DFT results

1. Ba₃AsPS₈ (P3m1): rSCAN (remark: doubtful: it includes the strain energy of another functional's geometry) ΔH_mix relative to Ba₃P₂S₈ (P3̄m1) and Ba₃As₂S₈ (P3̄m1) 2.041 meV per atom
2. β-ZnP₂ (P2₁/c, #14), B dopant on a Zn site (site 1 of 2), sublattice concentration 1/8: DFT-r2SCAN (remark: doubtful: the k-mesh, or the interpolation on it, may be too coarse) net μ_spin per cell 0.307 μB, highest spin moment of any atom 0.044 μB
3. Rb2PdCl3I (Amm2), (110) surface, 4.1 Å film: WC ionisation energy 5.47 eV
4. SnO, N_O center in a sheet, N doping level: 5.56%: r²SCAN+rVV10 work function 5.25 eV
5. Mg₃V₂O₈ (Cmce), Cu_V center, on 1 of 4 sublattice sites: SCAN net μ_spin per cell 4 μB, highest spin moment of any atom 0.951 μB
6. A15 Nb₃Al, Li_Al center, Li doping level: 12.5%: DFT-r2SCAN density of states within about 0.4 eV of the Fermi energy 1.194 states/eV per atom
7. WO₂Cl₂ (Cc), sheet, N = 3 layers: MGGAC electron affinity (EA) 6.03 eV
8. TiVW₄N₆ (Pm), O_N center (site 4 of 6), on 1 of 12 sublattice sites: DFT (LDA) density of states within about 0.4 eV of the Fermi energy 0.476 states/eV per atom
9. SrGeN2 (P21/c), neutral Sr vacancy, 32-atom cell: ωB97X (remark: doubtful) computed largest energy gap near the Fermi level 6.473 eV
10. Nb₃Br₈, neutral Va_Br center (site 2 of 4) in a sheet, 33 atoms per supercell: DFT-r2SCAN thickness t measured between outermost atomic centres 3.824 Å, mean radial displacement of the defect's first coordination shell (positive outward) 0.138 Å, max. displacement of host atoms 0.145 Å
11. Ba₄CaZn, (101) film, ca. 8 Å thick, in the ordered crystal's own setting, outermost Ba sites occupied by Sr: PBEsol+D3(BJ) work function 2.51 eV
12. xieite (FeCr₂O₄): r²SCAN+rVV10 highest spin moment of any atom 3.504 μB
13. LaSc2NO2 (P-3m1): LAK density of states within about 0.4 eV of the Fermi energy 0.230 states/eV per atom
14. YCu2O4 (C2/c): DFT-r2SCAN (remark: doubtful: the cells may differ in a second way, such as a distortion that only some of them made, so their differences needn't come from the stated change) density of states within about 0.4 eV of the Fermi energy 0.231 states/eV per atom, spin polarization near EF 88.69 %, highest spin moment of any atom 0.352 μB
15. TiFeO₄ (I4̄m2), Os_Fe center, on 1 of 5 sublattice sites: DFT-r2SCAN (remark: doubtful) unit-cell edge length a 3.781 Å, c lattice constant 9.568 Å, ⟨dNN⟩ (dopant site, 6-fold coordination) 1.906 Å, volume change per atom 3.598 %
16. Ca₂N (R3̄m), neutral Va_N center, 36 atoms per supercell: DFT-r2SCAN mean radial displacement of the defect's first coordination shell (positive outward) 0.186 Å, max. displacement of host atoms 0.190 Å